Simulation summary

PBEsol run on LuHfSbO6 (No. 149) finished: elastic constant C33 = 174.7 GPa, elastic constant C44 = 88.02 GPa, Poisson's ratio (Hill average) = 0.290, longitudinal speed of sound in a polycrystal = 5.621 km/s, transverse speed of sound in a polycrystal = 3.059 km/s, elastic Debye temperature = 434.2 K
vdW-DF run on ordered Mg0.5Zn0.5Se0.25Te0.75 (No. 115) finished: elastic constant C33 = 53.86 GPa, elastic constant C44 = 22.59 GPa, Poisson's ratio (Hill average) = 0.312, longitudinal speed of sound in a polycrystal = 3.866 km/s, transverse speed of sound in a polycrystal = 2.021 km/s, elastic Debye temperature = 211.4 K
PBEsol run on HfRuN (P4/nmm) finished: elastic constant C33 = 465.1 GPa, elastic constant C44 = 136.4 GPa, Drude plasma energy (mean over directions) = 4.452 eV, Drude plasma energy (in the basal plane) = 5.263 eV, Drude plasma energy (along c) = 2.015 eV, resistivity times mean free path, ρλ (mean over directions) = 10.50 10⁻¹⁶ Ω m²
PBEsol run on Au-Li-Zn compound Au2LiZn4 (No. 166) finished: elastic constant C33 = 134.6 GPa, elastic constant C44 = 10.96 GPa, Poisson's ratio (Hill average) = 0.411, longitudinal speed of sound in a polycrystal = 3.475 km/s, transverse speed of sound in a polycrystal = 1.353 km/s, elastic Debye temperature = 182.0 K
PBEsol run on Al-Pd-Zn compound Al2Pd3Zn (No. 123) finished: elastic constant C33 = 199.4 GPa, elastic constant C44 = 89.00 GPa, Poisson's ratio (Hill average) = 0.354, longitudinal speed of sound in a polycrystal = 5.259 km/s, transverse speed of sound in a polycrystal = 2.503 km/s, elastic Debye temperature = 348.1 K
LDA run on Cs2K2OI2 (I4/mmm) finished: elastic constant C33 = 30.81 GPa, elastic constant C44 = 0.68 GPa, Poisson's ratio (Hill average) = 0.362
optB88-vdW run on Cd2Sn2S3Se (R3m) finished: elastic constant C33 = 84.13 GPa, elastic constant C44 = 29.43 GPa, Poisson's ratio (Hill average) = 0.304, longitudinal speed of sound in a polycrystal = 4.103 km/s, transverse speed of sound in a polycrystal = 2.177 km/s, elastic Debye temperature = 250.4 K
PBEsol run on Zn6S4SeTe (No. 156) finished: elastic constant C33 = 131.2 GPa, elastic constant C44 = 25.70 GPa, Poisson's ratio (Hill average) = 0.305, longitudinal speed of sound in a polycrystal = 4.808 km/s, transverse speed of sound in a polycrystal = 2.546 km/s, elastic Debye temperature = 306.8 K